First-principles data

GFN1-xTB (tight binding) predicts that Sn3Ge3Si5C (Cm) (remark: doubtful: it includes the strain energy of another functional's geometry) has a formation energy referenced to the Cm phases of Sn₆Si₅C and Ge₆Si₅C of -133.2 meV atom⁻¹.